Calculated properties

Crystal  Symmetry  Method  Result  experimental value
RaFeBr4  I4122  r²SCAN+U+rVV10 shifted to the HSE06 gap  n(0) 1.74; high-frequency dielectric constant 3.02; index of refraction at 589 nm 1.77; long-wavelength birefringence 0.040; optical anisotropy Δn (589 nm) 0.046; Abbe coefficient 29  -
YMg4Au5  P4/mmm  r2SCAN  K_0 90 GPa  -
CsBaNbS4  P2_1/m  r²SCAN+rVV10  electron DOS mass m_de 2.2 m₀; conduction band effective density of states N_c at room temperature 8.4e+19 cm^-3; energy separation to the next conduction band 0.15 eV; hole effective mass m_h* 1.8 m₀; hole DOS mass m_dh 3.7 m₀; effective valence band density of states (300 K) 1.8e+20 cm^-3  -
SrAgZn3  Cmcm  r2SCAN  spectral extent of optical hyperbolicity 0.00 eV; mean imaginary part of the interband dielectric function from 800 to 2500 nm 48  -
ScMg14In  P4/mmm  r2SCAN  volume per atom 23 Å³ per atom  -
RbEu2Cl6  P-31m  r²SCAN+rVV10  degree of transport spin polarisation 100 %  -
gamma-diantimony trioxide  -  r2SCAN  ΔH_f -1.4 eV atom⁻¹  Sb2O3 (phase not stated): formation enthalpy = -1.414 eV/atom (calorimetry)
AgGa  P-6m2  r2SCAN  Fermi-level density of states 0.25 per eV per atom  -